Crystal  Case  Theory  Remark  Bond length d(O-Zn) [Å]  Bond length d(O-Ga) [Å]  Bond length between surface O and adsorbate C [Å]
amorphous InGaZnO4 with 6.9 OH per nm²  surface O atom (bonded to Zn and Ga, and to C of the adsorbate; 0.5 Å below the adsorbate-free surface's top heavy atom) beside intact adsorbed C2H4, coverage 0.86 per nm²  r2SCAN+rVV10  one small patch, and a learned potential made the glass; the surface is metastable, as it has a lower form; a bond of the surface opens  1.92  1.97  1.44